{"compound": "α-quartz germanium dioxide", "system": "O vacancy complexed with F on the O site, charge 0, spin 1/2, about C1 symmetry, nucleus: Ge with 2 O at 1.78 to 1.79 Å, 2.77 Å from the atom with the most spin", "method": "r2SCAN on HSE06 geometries", "remark": "this charge is never the stable one", "germanium-73 quadrupole coupling constant (QCC) [MHz]": -83.8, "spin-up minus spin-down electron count in the atom's Voronoi cell [electrons]": 0.268}